2H-MoTe2 (P63/mmc) containing 1.6×10²¹ cm⁻³ substitutional O_Te defects (6.25% of Te sites), bulk layered host at its undoped r2SCAN+rVV10 lattice constants, regularly spaced neutral dopants, without spin-orbit effects by TASK on r²SCAN+rVV10 geometries (remark: not checked against measurements) => computed mean energy of the impurity band in the gap (above the valence band edge) 0.61 eV, computed bottom of the impurity band in the gap (above the valence band edge) 0.29 eV, computed top of the impurity band in the gap (above the valence band edge) 0.78 eV, filling of the impurity band in the gap 0.0 %, share on O of the impurity band in the gap 0.0 %, share on O's neighbors of the impurity band in the gap 76 %
Pmc21 MgZnO2 doped with 1.3×10^21 cm^-3 Ta on Mg sites (6.25% substitution), ordered alloy, periodic array of neutral dopants, at the undoped r2SCAN lattice, site symmetry 1, no spin-orbit coupling by LAK on r²SCAN geometries (remark: not checked against measurements; another form is close in energy, and other methods may prefer it) => computed mean energy of the impurity band in the gap (above the valence band edge) 2.22 eV, computed bottom of the impurity band in the gap (above the valence band edge) 1.97 eV, computed top of the impurity band in the gap (above the valence band edge) 2.27 eV, filling of the impurity band in the gap 100 %, share on Ta of the impurity band in the gap 30 %, share on Ta's neighbors of the impurity band in the gap 16 %
3C polytype of SiC (F-43m) with magnesium substituting for 6.25% of the carbon at a dopant density of 3.0×10²¹ cm⁻³, neutral dopants in a periodic supercell, lattice constants fixed at the undoped r2SCAN values, 3m site symmetry, without SOC by LAK on r²SCAN geometries (remark: not checked against measurements; another form is close in energy, and other methods may prefer it) => computed mean energy of the impurity band in the gap (above the valence band edge) 1.60 eV, computed bottom of the impurity band in the gap (above the valence band edge) 1.32 eV, computed top of the impurity band in the gap (above the valence band edge) 1.93 eV, filling of the impurity band in the gap 100 %, share on Mg of the impurity band in the gap 4 %, share on Mg's neighbors of the impurity band in the gap 41 %